SrAuBi (P-6m2) by r2SCAN => ΔE<sub>f</sub> -0.80 eV atom⁻¹
MnThV2O8 (I-4m2) by r²SCAN+U => ΔE<sub>f</sub> -2.83 eV atom⁻¹
CsRbTe (F-43m) by r²SCAN+rVV10 => ΔE<sub>f</sub> -1.20 eV atom⁻¹
TiPdSn (P-62m) by r2SCAN => cell volume per atom 17.7 Å3/atom